r2SCAN run on Y2NiRh (space group P2_1/m, monoclinic) finished: nickel electric field gradient (Vzz) = 3.42 ×10²¹ V/m², EFG asymmetry parameter η at the Ni site = 0.23, magnitude of the Ni quadrupole coupling constant = 13.4 MHz, highest ν_NQR(Ni) = 6.75 MHz, rhodium electric field gradient (Vzz) = 4.95 ×10²¹ V/m², EFG asymmetry parameter η at the Rh site = 0.41